Calculated properties

Compound & Symmetry & System & Functional & Result & measured \\
\hline
HfSiC2 & #156 & - & DFT-PBEsol & long-wavelength refractive index (mean over directions) 3.460 & - \\
carbon (C) & #227 & -2% biaxial strain in the (001) plane & DFT-PBEsol & long-wavelength refractive index (mean over directions) 2.414; birefringence (extraordinary less ordinary index) 0.059 & unstrained C (diamond, Fd-3m): refractive index 2.417 (white light); unstrained C (graphite, P63/mmc): size of the birefringence 0.5 (single crystal) \\